At the r2SCAN meta-GGA level, a slab model of the (100) surface of PdNiGe2 (about 9 Å thick (on the ordered crystal's own axes)) shows a DOS near EF (about ±0.2 eV) of 0.461 states/eV per atom.

According to DFT-LDA, the (11-20) facet of ordered Zr0.5Ti0.5C (No. 166) (4.8 Å film) (remark: doubtful: it includes the strain energy of another functional's geometry) has an E_surf of 3.94 J/m2.